compound  system  theory  remark  result
layered hexagonal (held flat) AlN with La on 16.7% of the cation sites  clamped to the wurtzite phase's (0001) plane at -1% biaxial strain, one quasi-random Al40La8N48 cell  LDA  not checked against measurements  a-axis length 3.192 Å; c-axis length 5.228 Å
Cl/InP(110) with 12.2 Cl atoms nm⁻² adsorbed on the originally clean surface  simulation cell with a 1.47 nm² cross-section parallel to the surface  r²SCAN+rVV10  a rebuilt layer, which a real surface needn't reach; this method missed its lab check on level shifts  vacuum-referenced VBM of the slab's upper half -7.03 eV; lowest unoccupied eigenvalue of the upper half of the slab, aligned to the vacuum level -5.59 eV
gaseous PCl2(NHMe)⁻  doublet, in loosely held pieces, anion of: dichloro(methylamino)phosphine  ωB97X-D3(BJ)  -  shortest P–Cl distance 2.132 Å; P–N interatomic distance 1.632 Å
Ni-substituted polar orthorhombic HfO2 with Ni on 6.25% of cation sites and 3.12% of the O sites vacant to compensate it  zero pressure, one Hf30Ni2O62 SQS  HSE06  not checked against measurements  calculated band gap (counting any defect levels) 4.6 eV
interstitial H at the coincidence interface of Al3Sc(111) with Ti(0001)  one solute atom per 0.87 nm², matched at 1:4 surface cells, rotated by 0°, Ti strained by -1.6% and -1.6%  RPBE  not checked against measurements; an idealized interface, with no sites tried inside the Ti  minimum segregation energy over all sites, referenced to an interstitial site in bulk Al3Sc (negative = attractive) -1.34 eV
H2O2-mediated Al–O bond scission in the Al2O3 model cluster Al(OH)F(H2O)-OAl(OH)2(H2O) in water without cleavage of the etchant's O–O bond  3 extra explicit H2O, [etchant] = 1 M, incoming ligand coordinates to the metal first  ωB97M-V/SMD//B3LYP-D4  this method missed its lab check; includes the metal's uptake of water; the metal may hold too few waters; forms with a further bridge, which can be much lower, were left out  ΔG of the product complex vs. separated reactants (25 °C) 17.1 kJ/mol
amorphous In-Ga oxide (In:Ga = 1:5)  Ga atom (neighbours O at 1.81, 1.84, 1.85 and 1.86 Å; nearest metal Ga at 2.84 Å; 2.88 Å from the defect) at interstitial H (charge 0; as unbonded H; nearest metals Ga at 2.2 Å, Ga at 2.9 Å, Ga at 3.0 Å, Ga at 3.1 Å and Ga at 3.1 Å)  HSE06 on r²SCAN geometries  a learned potential made the glass; this form is never the stable one in HSE06  local s spin magnetization inside the PAW sphere -0.001 electrons; p-projected spin density integrated over the atomic PAW sphere -0.001 electrons; d contribution to the atomic spin moment inside the PAW sphere 0.000 electrons
amorphous GeO2  reaction Ge-O + H2O → Ge-OH + H-O of one molecule with one Ge-O bond, at one 1.76 Å bond picked as typical, with the attacked Ge bonded to 4 O, and the leaving O to 2 Ge at an angle of 126° to the bond  transition-state theory on r²SCAN+rVV10  not checked against measurements; a learned potential made the glass; other bonds change too; may be several orders of magnitude too high; the highest of 2 saddles; no tunnelling or back reaction  log10 of the reaction rate per bond in s⁻¹ at 25 °C, in equilibrium with the gas at 1 bar -9.9